DFT-LDA gives Zr3Fe4Sb2 (space group P-62m) a N(E) within ~0.2 eV of EF of 0.804 states/eV per atom. DFT (PBEsol) predicts that TaNb₂C₃ (space group P6̄m2) has a calculated band gap of 0.00 eV. DFT (PBE) gives ordered Mg₀.₅Zn₀.₅O (space group Pm) (-1% biaxial strain in the (010) plane) a hole effective mass (harmonic mean over directions) of 0.933 m_0, a strain-induced change in total energy of 1.508 meV atom⁻¹ and a mean biaxial stress (tension positive) of -1.689 GPa. SevenNet-l3i5 (machine-learned potential) gives In2GaAl3As6 (space group Cm) (+2% biaxial strain in the (010) plane) a strain-induced change in total energy of 6.927 meV atom⁻¹ and a mean biaxial stress (tension positive) of 2.146 GPa. DFT (PBE) predicts that In2GeSiO7 (space group Cm) (+2.4% biaxial strain in the (001) plane) has a strain-induced change in total energy of 7.088 meV atom⁻¹ and a mean biaxial stress (tension positive) of 3.855 GPa. rev-vdW-DF2 gives ScGe₂SbTe₅ (space group P3m1) (-1.6% uniaxial strain along [1-100]) a mean transverse strain ε_trans of 0.432 %. DFT (PBEsol) gives TiHf₂NbSi₄ (space group Pmmm) (+2.4% shear strain between [010] and [001]) a calculated band gap of 0.00 eV. GFN1-xTB (tight binding) predicts that CdPb₃Te₄ (space group Pm3̄m) (+0.8% biaxial strain in the (001) plane) has a strain-induced change in total energy of 3.014 meV atom⁻¹ and a mean biaxial stress (tension positive) of 1.914 GPa. PBE+D3 predicts that Si3P4 (space group P31c) (remark: doubtful: it includes the strain energy of another functional's geometry) has an E_f of -0.03 eV/atom. DFT (PBE) gives Rb₂NaBiCl₆ (space group P4/mmm) (+2% biaxial strain in the (001) plane) an atomic volume of 35.0 Å³/atom. HSE06@PBE predicts that Al₅GaN₆ (space group P4/mmm) has a calculated band gap of 4.06 eV. r2SCAN meta-GGA predicts that Ga₂AlPAs₂ (space group P3m1) (+1.5% biaxial strain in the (11-20) plane, other dimensions held) (remark: doubtful) has a total (electronic + ionic) dielectric constant of 12.2. DFT (PBE) predicts that GeSi₂N₄ (space group Pm) (-1.6% biaxial strain in the (100) plane) has a distance from germanium to the furthest atom in its first coordination sphere of 1.865 Å and a perpendicular strain ε⊥ along the (100) normal of 1.224 %. DFT (PBEsol) gives HfTi₄S₃Se₇ (space group P3m1) (+1.2% biaxial strain in the (0001) plane) a calculated band gap of 0.00 eV. PET-OMat-S (machine-learned potential) gives YScSi (space group I4/mmm) an E_f of -0.66 eV/atom. DFT (PBEsol) gives Ce2Ru3Pt3B4 (space group P6/mmm) (+1.5% uniaxial strain along [0001], other dimensions held) (remark: doubtful) a N(E) within ~0.4 eV of EF of 1.030 states/eV per atom, a spin polarization P close to the Fermi level of 15.96 % and a highest spin magnetic moment among all atomic sites of 0.258 μ_B.